Computed values

the dissociation of SiFI3 into SiFI2 and I in the gas phase was studied in B2GP-PLYP-D3(BJ)//ωB97X-D3(BJ) (remark: not checked against measurements), where its bond cleavage energy at 0 K equals 2.97 eV. Within CCSD(T)//ωB97X-D3(BJ), the gas-phase dissociation B(O)Me → BMe + O (remark: not checked against measurements) is found to have a bond cleavage energy at 0 K of 9.14 eV. Within PBE0-D3(BJ)//ωB97X-D3(BJ), the gas-phase dissociation Ru(CO)3(NCMe) → Ru(CO)2(NCMe) + CO (NCMe: acetonitrile) (remark: not checked against measurements) is found to have a bond cleavage energy at 0 K of 1.79 eV. Within B2GP-PLYP-D3(BJ)//ωB97X-D3(BJ), the gas-phase dissociation tBuBr → CH3CBrCH3 + CH3 (parent molecule: tert-butyl bromide) (remark: not checked against measurements) is found to have a bond cleavage energy at 0 K of 3.62 eV. the unimolecular gas-phase decomposition of IrCl(PF3) to IrCl + PF3 was studied in CCSD(T)//ωB97X-D3(BJ) (remark: not checked against measurements), where its bond cleavage energy at 0 K equals 2.44 eV. the dissociation of NbO(NH2) into Nb(NH2) and O in the gas phase was studied in B2GP-PLYP-D3(BJ)//ωB97X-D3(BJ) (remark: not checked against measurements), where its bond cleavage energy at 0 K equals 7.53 eV. the gas-phase dissociation AlHEt2 → AlEt2 + H was studied in CCSD(T)//ωB97X-D3(BJ) (remark: not checked against measurements), where its bond cleavage energy at 0 K equals 3.61 eV. the gas-phase dissociation SeH(OtBu) → SeH + OtBu was studied in PBE0-D3(BJ)//ωB97X-D3(BJ) (remark: not checked against measurements), where its bond cleavage energy at 0 K equals 2.11 eV. Within r2SCAN-D4//ωB97X-D3(BJ), the unimolecular gas-phase decomposition of Co(CO)(NO)(N2) to Co(NO)(N2) + CO (remark: not checked against measurements) is found to have a bond cleavage energy at 0 K of 1.91 eV. the gas-phase dissociation YH(NHMe)2 → YH(NHMe) + NHMe was studied in CCSD(T)//ωB97X-D3(BJ) (remark: not checked against measurements), where its bond cleavage energy at 0 K equals 3.98 eV. the gas-phase dissociation Y(iPr-fmd) → Y + iPr-fmd (iPr-fmd: N,N'-diisopropylformamidinato) was studied in PBE0-D3(BJ)//ωB97X-D3(BJ) (remark: not checked against measurements; an atom's spin-orbit lowering may be too small), where its bond cleavage energy at 0 K equals 4.49 eV. the unimolecular gas-phase decomposition of Sc(SiH3)Cl2 to ScCl2 + SiH3 was studied in PBE0-D3(BJ)//ωB97X-D3(BJ) (remark: not checked against measurements), where its bond cleavage energy at 0 K equals 2.43 eV. Within PBE0-D3(BJ)//ωB97X-D3(BJ), the dissociation of WF2Cl2 into WF2Cl and Cl in the gas phase (remark: not checked against measurements) is found to have a bond cleavage energy at 0 K of 3.72 eV. the gas-phase dissociation i-C3F7OCH3 → i-C3F7 + OCH3 (parent molecule: heptafluoroisopropyl methyl ether) was studied in B2GP-PLYP-D3(BJ)//ωB97X-D3(BJ) (remark: not checked against measurements), where its bond cleavage energy at 0 K equals 3.84 eV. the unimolecular gas-phase decomposition of Mo(CO)5(PF3) to Mo(CO)5 + PF3 was studied in r2SCAN-D4//ωB97X-D3(BJ) (remark: not checked against measurements), where its bond cleavage energy at 0 K equals 1.59 eV. Within PBE0-D3(BJ)//ωB97X-D3(BJ), the gas-phase dissociation B(NMe3) → B + NMe3 (remark: not checked against measurements) is found to have a bond cleavage energy at 0 K of 1.08 eV. the gas-phase dissociation PH2(tBu) → PH(tBu) + H was studied in r2SCAN-D4//ωB97X-D3(BJ) (remark: not checked against measurements), where its bond cleavage energy at 0 K equals 3.31 eV. the gas-phase dissociation La(vinyl)Cl2 → LaCl2 + C2H3 was studied in B2GP-PLYP-D3(BJ)//ωB97X-D3(BJ) (remark: not checked against measurements), where its bond cleavage energy at 0 K equals 3.40 eV. Within ωB97M-V//ωB97X-D3(BJ), the gas-phase dissociation CHF2OCH3 → CH3OCHF + F (parent molecule: difluoromethyl methyl ether) (remark: not checked against measurements) is found to have a bond cleavage energy at 0 K of 5.33 eV. Within r2SCAN-D4//ωB97X-D3(BJ), the unimolecular gas-phase decomposition of Pt(CO)3 to Pt(CO)2 + CO (remark: not checked against measurements) is found to have a bond cleavage energy at 0 K of 1.23 eV. the gas-phase dissociation ZrCl2(OMe) → ZrCl2 + OCH3 was studied in B2GP-PLYP-D3(BJ)//ωB97X-D3(BJ) (remark: not checked against measurements), where its bond cleavage energy at 0 K equals 5.36 eV. Within B2GP-PLYP-D3(BJ)//ωB97X-D3(BJ), the gas-phase dissociation Ga(dmae) → Ga + dmae (dmae: 2-dimethylaminoethoxo) (remark: not checked against measurements) is found to have a bond cleavage energy at 0 K of 4.62 eV. the gas-phase dissociation GaO2 → GaO + O was studied in r2SCAN-D4//ωB97X-D3(BJ) (remark: not checked against measurements), where its bond cleavage energy at 0 K equals 3.36 eV. the dissociation of GaFCl2 into GaFCl and Cl in the gas phase was studied in PBE0-D3(BJ)//ωB97X-D3(BJ) (remark: not checked against measurements), where its bond cleavage energy at 0 K equals 4.05 eV.